First-principles data

r2SCAN meta-GGA predicts that Ni9GaSb2 (P4/mmm) has a formation enthalpy of -0.16 eV per atom.

r2SCAN meta-GGA gives Co2TaGa (P63/mmc) a plasma energy ħω_p of 1.77 eV, a square root of the mean-square Fermi velocity of 2.41 ×10⁵ m/s, a ρ·λ of 42.8 ×10⁻¹⁶ Ω m², a ħω_p,min of 1.70 eV, a highest plasma frequency ω_p in any direction of 1.80 eV and a ρλ along the most favorable axis of 41.4 ×10⁻¹⁶ Ω m².

r2SCAN meta-GGA gives Pd2AuBi2 (Immm) a bare Drude plasma energy of 4.96 eV, a minimum unscreened ħω_p over polarizations of 4.06 eV, a lowest bulk plasmon energy of 12.02 eV, a −ε′/ε″ (633 nm) of 0.30, a solar energy absorption of an opaque layer of 35 % and a light transmittance τ_v of a 10 nm layer of 19 %.

r2SCAN+rVV10 gives RbK2NaBr4 (Cmcm) a ⟨q_Bader⟩(Rb) of 0.86 e, a ⟨q_Bader⟩(K) of 0.84 e, a ⟨q_Bader⟩(Na) of 0.86 e and a ⟨q_Bader⟩(Br) of -0.85 e.

r2SCAN meta-GGA predicts that ruthenium-99 Mössbauer spectra of Ni5Ru (Cmmm) has an isomeric shift of ruthenium referred to Ru metal of -0.06 mm/s, a Ru quadrupole coupling constant of 0.02 mm/s, a V_zz(Ru) of 0.28 ×10²¹ V/m² and a η_Q(Ru) of 0.82.

r2SCAN+rVV10 predicts that RbPrSe4 (P4/nbm) has an electron effective mass m_n* (density of states) of 1.9 m_0, an effective density of states in the conduction band at 300 K of 6.7e+19 per cm³, a spacing of the two lowest CBs of 0.33 eV, an effective mass (holes) of 0.47 m_0, a valence band DOS mass of 1.0 m_0 and an effective density of states in the valence band at 300 K of 2.7e+19 per cm³.

r2SCAN meta-GGA predicts that HfRuIn5 (P4/mmm) has an atomic volume of 21.5 Å³ per atom.

r2SCAN meta-GGA gives LaRu3B2 (P6/mmm) a plasma energy ħω_p of 4.52 eV, a square root of the mean-square Fermi velocity of 4.13 ×10⁵ m/s, a ρ·λ of 10.7 ×10⁻¹⁶ Ω m², a ħω_p,min of 4.18 eV, a highest plasma frequency ω_p in any direction of 5.12 eV and a ρλ along the most favorable axis of 8.87 ×10⁻¹⁶ Ω m².

r2SCAN meta-GGA gives Sc4Pt5Ag (P4/mmm) a calculated SOC-corrected band gap of 0.00 eV.

r2SCAN meta-GGA gives SrY2Au2 (P4/mbm) a ⟨q_Bader⟩(Sr) of 1.05 e, a ⟨q_Bader⟩(Y) of 1.58 e and a ⟨q_Bader⟩(Au) of -2.10 e.

r2SCAN meta-GGA predicts that Y2Al (I4/mmm) has an imaginary dielectric function ε_2 (interband only) at 3 eV of 11 and an imaginary dielectric function ε_2 (interband only) at 5 eV of 4.5.

r2SCAN+rVV10 gives CsCu2I3 (Cmcm) a conduction-band effective mass of 0.33 m_0.

r2SCAN meta-GGA predicts that FePt2O6 (P-31m) has an electronic density of states N(E_F) with SO coupling of 0.65 per eV per atom and an E_coh (SOC) of 4.36 eV per atom.

r2SCAN meta-GGA predicts that Y6Pt2Al (Immm) has an average Bader volume per Y atom of 21.2 Å^3, an average Bader volume per Pt atom of 34.1 Å^3 and an average Bader volume per Al atom of 42.0 Å^3.

r2SCAN meta-GGA gives LaMnFeGe2 (I-4m2) a net magnetization of 0.00 μ_B/atom.

r2SCAN meta-GGA predicts that ScMg4 (I4/m) has a magnetic moment on the scandium atom of 0.20 Bohr magnetons.

r2SCAN meta-GGA gives La2YIn (P4/mmm) a plasma energy ħω_p of 3.15 eV, a square root of the mean-square Fermi velocity of 3.50 ×10⁵ m/s, a ρ·λ of 18.2 ×10⁻¹⁶ Ω m², a ħω_p,min of 2.98 eV, a highest plasma frequency ω_p in any direction of 3.23 eV and a ρλ along the most favorable axis of 18.0 ×10⁻¹⁶ Ω m².

r2SCAN meta-GGA gives Mg8In2Ga (Immm) an electronic density of states at the Fermi level N(E_F) of 0.31 per eV per atom.

r2SCAN+rVV10 shifted to the HSE06 gap gives Sr2AuSb (Fm-3m) a static refractive index n(0) of 4.47, an ε_∞ of 20.0, a 589 nm refractive index of 4.02, a photon energy hν at the 1 per micron onset of direct absorption of 0.99 eV, a calculated E_onset − E_g of 0.13 eV and a photon energy hν at the 10 per micron onset of direct absorption of 1.12 eV.

r2SCAN+U+rVV10 gives MnIn2Br4 (Fddd) an electron effective mass along the b axis of 0.53 m_0, a m_e*[100] of 1.2 m_0 and a c-axis electron effective mass of 2.0 m_0.

r2SCAN meta-GGA gives Ba4Sr2Ca5 (C2/m) an atomic volume of 54.0 Å³ per atom.

r2SCAN meta-GGA gives SrRhCuSb2 (P4/nmm) a spectral width of the indefinite-permittivity range of 0.00 eV and an average interband ε₂ between 800 and 2500 nm of 32.

r2SCAN+SOC gives FrK2Sc(PO4)2 (P-3m1) a hole-band spin splitting of 0.00 meV, a k-linear spin-splitting coefficient of the valence band of 0.00 eV Å, a SOC-induced conduction-band spin splitting of 0.00 meV and a conduction-band spin-splitting constant α of 0.00 eV Å.

r2SCAN meta-GGA predicts that KBiO2 (C2/c) has an energy separation between the two highest valence bands of 0.73 eV.